Simulation summary

The etch step (*O)SiF3 + *Si-F → *O-*Si + SiF4(g) (SiF4 leaving, with a neighbour's F; once the site has reacted with 1 HF) on F/SiO$_{2}$(0001) (α-quartz, F coverage 9.7 nm⁻²) (cell area 1.44 nm²) was studied in r2SCAN+rVV10 (remark: charges from the smooth valence density), where its Bader charge of the reacting O atom at the transition state equals -1.62 e and its Bader charge of the reacting F atom at the transition state equals -0.85 e.